the gas-phase dissociative ionization e⁻ + NiH(iPr-amd) → NiH + iPr-amd⁺ (rearranged) + 2 e⁻, iPr-amd: N,N'-diisopropylacetamidinato; PBE0-D3(BJ)//ωB97X-D3(BJ) (remark: not checked against measurements); thermochemical threshold Eth(0 K) 8.60 eV
the gas-phase dissociative ionization e⁻ + WCl5(NMe3) → WCl4(NMe3) + Cl⁺ + 2 e⁻; ωB97M-V//ωB97X-D3(BJ) (remark: not checked against measurements); thermochemical threshold Eth(0 K) 15.35 eV
the gas-phase dissociative electron attachment e⁻ + RhCp(CO)(NCMe) → RhCp(NCMe)⁻ + CO, NCMe: acetonitrile; B2GP-PLYP-D3(BJ)//ωB97X-D3(BJ) (remark: not checked against measurements); thermochemical threshold Eth(0 K) 0.88 eV
gas-phase dissociative ionization e⁻ + SeMe(OSiMe3) → SeMe⁺ + OSiMe3 + 2 e⁻; ωB97M-V//ωB97X-D3(BJ) (remark: not checked against measurements); thermochemical threshold Eth(0 K) 11.60 eV
gas-phase ion-pair formation e⁻ + Sb(OH)(OiPr)2 → Sb(OiPr)2⁺ + OH⁻ + e⁻; r2SCAN-D4//ωB97X-D3(BJ) (remark: not checked against measurements); thermochemical threshold Eth(0 K) 8.75 eV
gas-phase dissociative ionization e⁻ + MnCp(CO)(PH3) → Mn(CO)(PH3) + Cp⁺ + 2 e⁻; r2SCAN-D4//ωB97X-D3(BJ) (remark: not checked against measurements; a ground state's spin is unsure); thermochemical threshold Eth(0 K) 11.84 eV
the gas-phase dissociative ionization e⁻ + SnF(hmds) → Sn(hmds)⁺ + F + 2 e⁻, hmds: bis(trimethylsilyl)amido; r2SCAN-D4//ωB97X-D3(BJ) (remark: not checked against measurements); thermochemical threshold Eth(0 K) 11.02 eV
the gas-phase dissociative ionization e⁻ + ZnEt(NMe2) → ZnEt + NMe2⁺ (rearranged) + 2 e⁻; PBE0-D3(BJ)//ωB97X-D3(BJ) (remark: not checked against measurements); thermochemical threshold Eth(0 K) 8.63 eV
the gas-phase dissociative electron attachment e⁻ + PCl2(hmds) → PCl(hmds)⁻ + Cl, hmds: bis(trimethylsilyl)amido; B2GP-PLYP-D3(BJ)//ωB97X-D3(BJ) (remark: not checked against measurements); thermochemical threshold Eth(0 K) 2.01 eV
gas-phase dissociative electron attachment e⁻ + Cu(allyl)2 → Cu(allyl)⁻ + allyl; ωB97M-V//ωB97X-D3(BJ) (remark: not checked against measurements); thermochemical threshold Eth(0 K) 0.80 eV
electron attachment to an isolated GeCl3(NSi2H6) molecule with dissociation into neutral GeCl3 and the NSi2H6⁻ anion; CCSD(T)//ωB97X-D3(BJ) (remark: not checked against measurements); thermochemical threshold Eth(0 K) 0.99 eV
gas-phase dissociative ionization e⁻ + Se(NH2)(NHtBu) → Se(NH2) + NHtBu⁺ (rearranged) + 2 e⁻; r2SCAN-D4//ωB97X-D3(BJ) (remark: not checked against measurements); thermochemical threshold Eth(0 K) 7.02 eV
gas-phase ion-pair formation e⁻ + SbCl2(OiPr) → SbCl(OiPr)⁺ + Cl⁻ + e⁻; PBE0-D3(BJ)//ωB97X-D3(BJ) (remark: not checked against measurements); thermochemical threshold Eth(0 K) 7.47 eV
gas-phase ion-pair formation e⁻ + LaCp2H → LaCpH⁺ + Cp⁻ + e⁻; r2SCAN-D4//ωB97X-D3(BJ) (remark: not checked against measurements); thermochemical threshold Eth(0 K) 7.44 eV
formation of the GaCl(NiPr2)⁺/Cl⁻ ion pair in electron collisions with free GaCl2(NiPr2) molecules; B2GP-PLYP-D3(BJ)//ωB97X-D3(BJ) (remark: not checked against measurements); thermochemical threshold Eth(0 K) 7.30 eV
gas-phase ion-pair formation e⁻ + SbH2(NHtBu) → SbH(NHtBu)⁺ + H⁻ + e⁻; B2GP-PLYP-D3(BJ)//ωB97X-D3(BJ) (remark: not checked against measurements); thermochemical threshold Eth(0 K) 8.65 eV
the gas-phase dissociative electron attachment e⁻ + BH2(NiPr2) → BH(NiPr2) + H⁻; ωB97M-V//ωB97X-D3(BJ) (remark: not checked against measurements); thermochemical threshold Eth(0 K) 3.79 eV
the gas-phase dissociative ionization e⁻ + Te(NH2)(NHtBu) → Te(NHtBu) + NH2⁺ + 2 e⁻; B2GP-PLYP-D3(BJ)//ωB97X-D3(BJ) (remark: not checked against measurements); thermochemical threshold Eth(0 K) 13.26 eV
PF3⁺ + Cr(CO)5 + 2e⁻ fragmentation channel of gas-phase Cr(CO)5(PF3) under electron impact; B2GP-PLYP-D3(BJ)//ωB97X-D3(BJ) (remark: not checked against measurements); thermochemical threshold Eth(0 K) 13.32 eV
the gas-phase dissociative ionization e⁻ + VCp(OH) → VCp + OH⁺ + 2 e⁻; B2GP-PLYP-D3(BJ)//ωB97X-D3(BJ) (remark: not checked against measurements); thermochemical threshold Eth(0 K) 18.37 eV
gas-phase ion-pair formation e⁻ + AsMe2(NHtBu) → AsMe2⁻ + NHtBu⁺ (rearranged) + e⁻; ωB97M-V//ωB97X-D3(BJ) (remark: not checked against measurements); thermochemical threshold Eth(0 K) 6.99 eV
gas-phase ion-pair formation e⁻ + V(NtBu)I3 → VI3⁻ + NtBu⁺ (rearranged) + e⁻; ωB97M-V//ωB97X-D3(BJ) (remark: not checked against measurements; far from the other functionals; the double hybrid and the other functionals disagree); thermochemical threshold Eth(0 K) 5.97 eV
the gas-phase dissociative ionization e⁻ + Rh(iPr-amd)(C2H4) → Rh(iPr-amd) + C2H4⁺ + 2 e⁻, iPr-amd: N,N'-diisopropylacetamidinato; r2SCAN-D4//ωB97X-D3(BJ) (remark: not checked against measurements; a ground state's spin is unsure); thermochemical threshold Eth(0 K) 12.34 eV
gas-phase dissociative electron attachment e⁻ + B(OEt)3 → B(OEt)2 + OEt⁻; CCSD(T)//ωB97X-D3(BJ) (remark: not checked against measurements); thermochemical threshold Eth(0 K) 4.19 eV